intermetallic Pt4CoCu5 (space group C2/m, #12) by DFT-r2SCAN => theoretical density 14.56 g cm⁻³, average nearest-neighbor distance 2.600 Å, a 13.62 Å, b 3.798 Å, c-axis lattice parameter 5.272 Å, conventional unit cell angle β 104.5 degrees